ordered ZnTe0.2Se0.8 (R3m, no. 160) by r²SCAN+rVV10 -> ρ_calc 5.44 g/cc, ΔE vs. competing phases 19 meV per atom, cohesive energy of the solid 2.92 eV per atom
FeOCl-type ZrNBr by r²SCAN+D4 -> ρ_calc 4.69 g/cc, ΔE vs. competing phases 33 meV per atom
Pt2HfAl (P63/mmc) by r²SCAN+rVV10 -> ρ_calc 14.74 g/cc, ΔE vs. competing phases -64 meV per atom, cohesive energy of the solid 6.88 eV per atom, DOS at E_F 0.42 per eV per atom
F3 Ga1 Mg1 (Pm-3m, no. 221) by r²SCAN -> ρ_calc 3.95 g/cc, ΔE vs. competing phases 196 meV per atom, cohesive energy of the solid 4.32 eV per atom
Cs2CuSbCl6 (Fm-3m) by r²SCAN+rVV10 -> ρ_calc 4.02 g/cc, ΔE vs. competing phases 17 meV per atom, cohesive energy of the solid 3.20 eV per atom
NiPdO4 (P2/c) by r²SCAN -> ρ_calc 5.71 g/cc, ΔE vs. competing phases 40 meV per atom, cohesive energy of the solid 3.99 eV per atom
Cu1 Eu1 F1 Te1 (P4/nmm, no. 129) by r²SCAN -> ρ_calc 7.44 g/cc, ΔE vs. competing phases 35 meV per atom, cohesive energy of the solid 4.36 eV per atom
ZrRhZn (Cmcm) by r²SCAN+rVV10 -> ρ_calc 8.64 g/cc, ΔE vs. competing phases -35 meV per atom, cohesive energy of the solid 5.22 eV per atom, DOS at E_F 0.47 per eV per atom
Ga5 Ni1 Sc1 (P4/mmm, no. 123) by r²SCAN -> ρ_calc 6.73 g/cc, ΔE vs. competing phases -7 meV per atom, cohesive energy of the solid 3.73 eV per atom, DOS at E_F 0.34 per eV per atom
Ga1 Na2 Pt1 (F-43m, no. 216) by r²SCAN+rVV10 -> ρ_calc 7.46 g/cc, ΔE vs. competing phases 185 meV per atom, cohesive energy of the solid 3.07 eV per atom, DOS at E_F 0.41 per eV per atom
Au2 Pd1 Sc1 (I4/mmm, no. 139) by r²SCAN -> ρ_calc 13.31 g/cc, ΔE vs. competing phases 20 meV per atom, cohesive energy of the solid 4.48 eV per atom, DOS at E_F 0.44 per eV per atom
YPd2In (Fm-3m) by r²SCAN -> ρ_calc 8.98 g/cc, ΔE vs. competing phases 12 meV per atom, cohesive energy of the solid 4.55 eV per atom, DOS at E_F 0.47 per eV per atom
CaTiBr6 (R3) by rev-vdW-DF2 -> ρ_calc 3.84 g/cc, ΔE vs. competing phases 25 meV per atom
Heusler Ni2MnIn by r²SCAN -> ρ_calc 8.71 g/cc, ΔE vs. competing phases 49 meV per atom, cohesive energy of the solid 3.94 eV per atom, DOS at E_F 0.83 per eV per atom
ordered Ta0.5Nb0.5C (P6_3/mmc, no. 194) by r²SCAN -> ρ_calc 11.09 g/cc, cohesive energy of the solid 8.09 eV per atom, DOS at E_F 0.174 per eV per atom
Al1 P1 Pd5 (P4/mmm, no. 123) by r²SCAN -> ρ_calc 9.55 g/cc, ΔE vs. competing phases -31 meV per atom, cohesive energy of the solid 4.60 eV per atom, DOS at E_F 0.13 per eV per atom